DFT results

Calculations on AuAc3O6 [P2/m] with r2SCAN shifted to the HSE06 gap yield an index of refraction at 42° to the a-axis for a wavelength of 589 nm of 2.00, a n at 589 nm along the indicatrix axis 28° from the crystallographic c axis of 2.21 and a refractive index n along [010] at λ = 589 nm of 2.23.

Calculations on Tl3FrBr4 [Cmmm] with r2SCAN shifted to the HSE06 gap+SOC yield a n_a(589 nm) of 2.16, a refractive index n along [010] at λ = 589 nm of 2.17 and a refractive index at 589 nm for light polarized along c of 2.17.

Calculations on C18H8F6N2 [P21/c] with r2SCAN+rVV10 shifted to the HSE06 gap yield a refractive index n along [010] at λ = 589 nm of 1.79, an index of refraction at 15° to the a-axis for a wavelength of 589 nm of 1.81 and a n at 589 nm along the indicatrix axis 42° from the crystallographic c axis of 2.13.

With r2SCAN shifted to the HSE06 gap+SOC, we obtain for Bi4Ba5 [Cmce] a n_a(589 nm) of 3.38, a refractive index n along [010] at λ = 589 nm of 3.33 and a refractive index at 589 nm for light polarized along c of 3.12.

With r2SCAN+U+rVV10 shifted to the HSE06 gap, we obtain for MnLiCsCl6 [P312] an ordinary refractive index at 589 nm of 2.11 and a refractive index at 589 nm for light polarized along c of 2.03.

With r2SCAN+rVV10 shifted to the HSE06 gap, we obtain for BiCdSr2As [Cmc21] a n_a(589 nm) of 4.04, a refractive index n along [010] at λ = 589 nm of 4.13 and a refractive index at 589 nm for light polarized along c of 3.77.

Calculations on V3Na2O7 [P-3] with r2SCAN+U shifted to the HSE06 gap yield an ordinary refractive index at 589 nm of 1.94 and a refractive index at 589 nm for light polarized along c of 1.86.

Calculations on AlMnGeO5 [Pnnm] with r2SCAN+U shifted to the HSE06 gap yield a n_a(589 nm) of 1.74, a refractive index n along [010] at λ = 589 nm of 1.83 and a refractive index at 589 nm for light polarized along c of 1.88.

Calculations on Mo4GaSe8 [R3m] with r2SCAN shifted to the HSE06 gap yield an ordinary refractive index at 589 nm of 3.78 and a refractive index at 589 nm for light polarized along c of 3.90.

With r2SCAN shifted to the HSE06 gap, we obtain for Ba4LaRu3O12 [C2/m] a refractive index n along [010] at λ = 589 nm of 2.38, a n_a(589 nm) of 2.35 and a refractive index along c* at a wavelength of 589 nm of 3.47.

With r2SCAN+rVV10 shifted to the HSE06 gap, we obtain for NpYBr6 [C2] a principal refractive index at 589 nm (axis nearly normal to the ab plane) of 1.83, a refractive index n along [010] at λ = 589 nm of 1.88 and an index of refraction at 4° to the a-axis for a wavelength of 589 nm of 1.91.

With r2SCAN shifted to the HSE06 gap, we obtain for ScNbRh2Bi2 [Pmn21] a n_a(589 nm) of 6.01, a refractive index n along [010] at λ = 589 nm of 5.90 and a refractive index at 589 nm for light polarized along c of 5.99.